Computed values

HZO (HfZrO4) (space group P-1, #2), point defect Cu(Hf), an ordered alloy by DFT-HSE06 (remark: this charge state isn't settled) → distance from the Cu atom to its nearest neighbour, O (charge +3) 1.80 Å, displacement of the Cu atom from the lattice site (charge +3) 0.65 Å